compound	space group	method	result
KTaSiS5	P-1	r2SCAN	number of 3p electrons per potassium atom in filled states 6.0; occupied K 3p band centre relative to the VBM -12.99 eV; number of 5d electrons per tantalum atom in filled states 3.5; number of 3p electrons per silicon atom in filled states 2.2; number of 3p electrons per sulfur atom in filled states 4.6; occupied S 3p band centre relative to the VBM -2.14 eV
CaCo2GeN	Cmcm	r2SCAN	number of 2p electrons per nitrogen atom in filled states 4.3; mean energy of the filled nitrogen 2p states measured from the Fermi level -4.80 eV